First-principles data

Crystal & Space group & Case & Method & ¹⁴N Fermi contact hyperfine constant [MHz] & ¹⁴N anisotropic hyperfine constant b (A∥ = a + 2b) [MHz] & ¹⁴N nuclear quadrupole coupling constant [MHz] & ∫(ρ↑ − ρ↓) dV over the atom's Voronoi cell [electrons] \\
\hline
β-Si3N4 & P63/m & B on Si's site next to C on Si's site, charge +1, spin 1, about Cs symmetry, nucleus: N with 3 Si at 1.70 to 1.73 Å, 2.59 Å from the atom with the most spin & PBEsol on HSE06 geometries & 2.51 & 2.45 & -1.77 & 0.090 \\